| Compound | Symmetry | Case | Functional | Remark | Surface energy [J/m2] |
|---|---|---|---|---|---|
| BaRu3O6 | Cmcm | (013) surface | r2SCAN | may be polar | 1.05 |
| Fe1 Ge1 Si1 | Cmce | (1 1 0) slab, spin polarisation off | r2SCAN | - | 1.43 |
| CaInSe2 | Fd-3m | (210) surface | r2SCAN+rVV10 | - | 0.39 |
| Ag3 P6 Pb2 Si3 | I-43m | (1 1 0) slab | r2SCAN+rVV10 | - | 1.18 |